Q: What does rev-vdW-DF2 give for Al(N(CH₃)₂)2Cl on Al-terminated Ni₂Al₃(101̄1)?
A: The adsorption-induced change in zero-point energy is 0.05 eV, the adsorption-induced work function change at a coverage of one adsorbate per 1.21 nm² is 0.04 eV and the highest adsorbate normal-mode frequency (harmonic approximation) is 3015 cm⁻¹.

Task: estimate the rev-vdW-DF2 result for SiHCl3 adsorbed on Ni/Si-terminated NiSi(010) (axes b < a < c) (remark: some starts fell apart, so it may be short-lived).
Answer: adsorption-induced change in zero-point energy -0.03 eV, net charge of the adsorbed species by Bader analysis -0.93 e, adsorption-induced work function change at a coverage of one adsorbate per 1.16 nm² 0.23 eV and highest adsorbate normal-mode frequency (harmonic approximation) 1370 cm⁻¹